Calculated properties

compound & symmetry & system & theory & remark & result \\
\hline
BaGa₃ & P6₃/mmc & (101̄1) surface, 7.3 Å film & DFT (PBEsol) & - & surface energy σ 0.64 J/m2 \\
TiMoCoAl & F4̄3m & - & r2SCAN meta-GGA & doubtful & Voigt–Reuss–Hill shear modulus 56.93 GPa; VRH Young's modulus 153.3 GPa; second-order elastic constant C11 205.5 GPa; second-order elastic constant C12 147.2 GPa; second-order elastic constant C44 88.99 GPa; Hill-averaged Poisson ratio 0.347 \\